Within r²SCAN+rVV10, the reaction N-H* + Hf(MeCp)2Me(OMe) → N-Hf(MeCp)2Me* + MeOH (Hf(MeCp)2Me(OMe) = methoxo(methyl)bis(methylcyclopentadienyl)hafnium) on alpha-cristobalite SiO₂(101) with 4.9 surface NH₂ sites/nm² (1.63 nm² cell) (remark: the slab has a lower form; the surface is metastable, as it has a lower form) is found to have a d_TS(H–O) of the bond formed in the reaction of 1.09 Å, a d_TS(Hf–N) of the bond formed in the reaction of 2.36 Å, a d_TS(N–H) of the bond cleaved in the reaction of 1.46 Å, a d_TS(Hf–O) of the bond cleaved in the reaction of 2.31 Å, a TS imaginary frequency (lower bound) of 200 1/cm and a ZPE correction to the transition-state energy, relative to the separated reactants of 0.03 eV.

The reaction Rh(acac)3 → C15H20O6Rh* + H* (by C-H scission; Rh(acac)3 = tris(acetylacetonato)rhodium) at a full inhibitor layer of aniline (bound by aniline → C6H6N* + ½ H2; 1.9 per nm²) on bare Ru(0001) (1.57 nm² cell, gas at 10 Pa) was studied in transition-state theory on optB88-vdW//r²SCAN+rVV10 (remark: not checked against measurements; assumes that the H is carried off; with estimated vibrations), where its log10 of net reaction events per site per second at 150 °C, disregarding competing reactions equals -0.8, its log10 of net reaction events per site per second at 250 °C, disregarding competing reactions equals -1.8 and its log10 of net reaction events per site per second at 350 °C, disregarding competing reactions equals -2.4.

The reaction C8H10N* + H2O → PhNMe2 + OH* at a full inhibitor layer of N,N-dimethylaniline (bound by PhNMe2 → C8H10N* + ½ H2; 2.0 per nm²) on bare W(110) (1.48 nm² cell, gas at 10 Pa) was studied in transition-state theory on rev-vdW-DF2//r²SCAN+rVV10 (remark: r2SCAN+rVV10 missed its lab check on layers' densities and losses), where its E_A (Arrhenius) for volatile product desorption at 250 °C equals 1.55 eV and its log10 k_des (k_des in s⁻¹) for the gaseous product at 250 °C equals 5.9.

Within rev-vdW-DF2//r²SCAN+rVV10, the reaction [C2H3O2]* + MoO2(acac)2 → acac* + [C2H3O2]MoO2(acac)* (MoO2(acac)2 = bis(acetylacetonato)dioxomolybdenum) at a full inhibitor layer of acetic acid (bound by AcOH + OH* → C2H3O2* + H2O; 5.4 per nm²) on amorphous Al₂O₃ with 7.2×10¹⁴ OH/cm² (1.11 nm² cell) (remark: not checked against measurements; a higher saddle may lie on the way; crowded by its periodic images; from a constrained structure, not a true saddle; one patch of a glass that a learned potential made; the reference layer relaxed to a lower form; the slab has a lower form) is found to have an activation energy from the adsorbed state of 2.93 eV.

Within r²SCAN+rVV10, MoCl5 adsorbed on a full inhibitor layer of phenol (bound by phenol → C6H5O* + ½ H2; 5.6 per nm²) on bare TiN(100) (1.78 nm² cell) (remark: not checked against measurements; its electronic state is in doubt; the adsorbed precursor is ionized, so this holds only at about one per cell) is found to have an E_ads of the molecule (negative = bound) of -1.31 eV.

Within rev-vdW-DF2//r²SCAN+rVV10, a full inhibitor layer of (3-aminopropyl)triethoxysilane (bound by APTES + H* → SiC7H18NO2* + C2H6O) on amorphous HfO₂ with 6.7×10¹⁴ OH/cm² (1.19 nm² cell, 1.7 molecules per nm²) (remark: r2SCAN+rVV10 missed its lab check on layers' densities and losses; one patch of a glass that a learned potential made) is found to have a total reaction energy of the layer divided by its number of molecules of -1.31 eV.

Within transition-state theory on r²SCAN+rVV10, HfCl4 adsorbed on Si(110), with one H on each top Si atom (1.25 nm² cell, gas at 10 Pa) (remark: not checked against measurements) is found to have a log10 of the equilibrium fractional coverage by the intact molecule at 250 °C, ignoring reactions of -9.5.

Within r²SCAN+rVV10, triisobutylaluminium adsorbed on a full inhibitor layer of (dimethylamino)trimethylsilane (bound by SiMe3(NMe2) → SiC5H14N* + ½ H2; 2.0 per nm²), less one molecule per cell, on bare Mo(110) (1.54 nm² cell) is found to have a d(Al_ads–Mo_surf), shortest of 2.74 Å and an Al height of the precursor above the pristine layer's top heavy atom of -2.4 Å.

The reaction Ru(tmm)(CO)3 → Ru(tmm)(CO)2* + CO* (Ru(tmm)(CO)3 = tricarbonyl(trimethylenemethane)ruthenium) at a full inhibitor layer of 1,2,4-triazole (bound by triazole → C2H2N3* + ½ H2; 5.4 per nm²), less one molecule per cell, on clean copper (111) surface (1.48 nm² cell, gas at 10 Pa) was studied in transition-state theory on rev-vdW-DF2//r²SCAN+rVV10 (remark: not checked against measurements; a spectator ligand has slipped on or left its metal; from a constrained structure, not a true saddle; the inhibitors move aside, over an unknown barrier; the product can fall back, so it assumes a further step that takes 1 s; with estimated vibrations), where its log10 of net reaction events per site per second at 150 °C, disregarding competing reactions equals -26.0, its log10 of net reaction events per site per second at 250 °C, disregarding competing reactions equals -23.5 and its log10 of net reaction events per site per second at 350 °C, disregarding competing reactions equals -21.9.

Within transition-state theory on rev-vdW-DF2//r²SCAN+rVV10, bis(ethylcyclopentadienyl)ruthenium adsorbed on H-passivated Ge(100)-2×1 with each dimer atom bonded to one H (1.28 nm² cell, gas at 10 Pa) (remark: not checked against measurements) is found to have a log10 of the equilibrium fractional coverage by the intact molecule at 250 °C, ignoring reactions of -8.2.

Within r²SCAN+rVV10, tricarbonyl(trimethylenemethane)ruthenium adsorbed on a full inhibitor layer of butanal (bound by butanal → C4H7O* + ½ H2; 6.1 per nm²) on bare Co(0001) (1.47 nm² cell) (remark: not checked against measurements) is found to have an E_ads of the molecule (negative = bound) of -0.37 eV.

Within ωB97M-V//r²SCAN+rVV10, the reaction Ru(tmm)(CO)3 → Ru(tmm)(CO)2* + CO (Ru(tmm)(CO)3 = tricarbonyl(trimethylenemethane)ruthenium) on Cl/NH-terminated β-Si₃N₄(0001) (6.0 Cl nm⁻², 6.0 NH nm⁻²) (1.50 nm² cell) (remark: r2SCAN+rVV10 missed its lab check on barriers) is found to have an activation energy from the adsorbed state of 1.66 eV and an apparent activation energy relative to the separated reactants of 1.25 eV.

H2O adsorbed on a full inhibitor layer of butanethiol (bound by BuSH + OH* → C4H9S* + H2O; 4.1 per nm²) on amorphous MoO3 with 4.1 OH per nm² (a model of molybdenum's native oxide) (1.46 nm² cell) was studied in transition-state theory on r²SCAN+rVV10 (remark: this method missed its lab check on layers' densities and losses; one patch of a glass that a learned potential made), where its Arrhenius E_a for molecular desorption at 250 °C equals 0.56 eV, its log₁₀ of the Arrhenius prefactor for desorption of the intact molecule, in s⁻¹, at 250 °C equals 15.8, its log10 of the molecular desorption rate constant in s⁻¹ at 150 °C equals 9.1, its log10 of the molecular desorption rate constant in s⁻¹ at 250 °C equals 10.4, its log10 of the molecular desorption rate constant in s⁻¹ at 350 °C equals 11.2 and its log10 of the molecular desorption rate constant in s⁻¹ at 450 °C equals 11.8.

Within transition-state theory on rev-vdW-DF2//r²SCAN+rVV10, MoCl5 adsorbed on a full inhibitor layer of ethanol (bound by EtOH → C2H5O* + H*; 5.1 per nm²), less one molecule per cell, on bare C54-TiSi2(001) (1.57 nm² cell) (remark: not checked against measurements; the slab has a lower form; with estimated vibrations) is found to have an Arrhenius E_a for molecular desorption at 400 °C of 2.02 eV, a log10 of the molecular desorption rate constant in s⁻¹ at 250 °C of -0.1, a log10 of the molecular desorption rate constant in s⁻¹ at 400 °C of 4.3 and a log10 of the molecular desorption rate constant in s⁻¹ at 550 °C of 7.0.

Within transition-state theory on r²SCAN+rVV10, the reaction Ge-H* + MoCl5 → Ge-MoCl4* + HCl on Si0.5Ge0.5(100)-(2×1), with one H on each dimer atom (1.22 nm² cell, gas at 10 Pa) (remark: this method missed its lab check on sticking probabilities; one random arrangement of the alloy) is found to have a log10 of net reaction events per site per second at 150 °C, disregarding competing reactions of 2.5, a log10 of net reaction events per site per second at 250 °C, disregarding competing reactions of 2.0, a log10 of net reaction events per site per second at 350 °C, disregarding competing reactions of 1.7 and a log10 of net reaction events per site per second at 450 °C, disregarding competing reactions of 1.4.

Within r²SCAN+rVV10, the reaction [C4H9O3P]H* + HfCl4 → [C4H9O3P]HfCl3* + HCl at a full inhibitor layer of butylphosphonic acid (bound by BuPO3H2 → PC4H10O3* + ½ H2; 5.2 per nm²), less one molecule per cell, on distorted cubic TaN(100), bare (1.54 nm² cell) (remark: not checked against measurements; from a constrained structure, not a true saddle; its electronic state is in doubt; the ideal slab's distortion is peculiar to this cell; the reference layer relaxed to a lower form) is found to have an apparent activation energy relative to the separated reactants of 1.37 eV and an activation energy from the adsorbed state of 1.89 eV.